At the HSE06 level, a C dangling bond (backed by three C, a C on a Si site of the top layer) with added S near the interface of SiO2 on the polar faces of 4H-SiC (model 4) (in the 4H-SiC, 1.1 Å away from interface 1 with SiO2, Si face (0001)) (remark: one site in one model; the site was built around H, so may be tight; a lower structure may be missing; its depth differs with its charge; not checked against measurements) shows a passivation reaction energy (negative if exothermic) exchanging atoms with orthorhombic S8 (Fermi level at mid-gap of 4H-SiC) of 0.87 eV and a passivation reaction energy (negative if exothermic) from H2S, releasing H2 (Fermi level at mid-gap of 4H-SiC) of 1.29 eV.